La at the Σ3 (111)[1-10] symmetric tilt grain boundary in bcc Mo, substituting on the most open Mo site, one solute atom per 0.69 nm² by r²SCAN (remark: this method missed its lab check) => segregation energy from substitutional solution in bulk molybdenum (negative when the solute is bound) -1.66 eV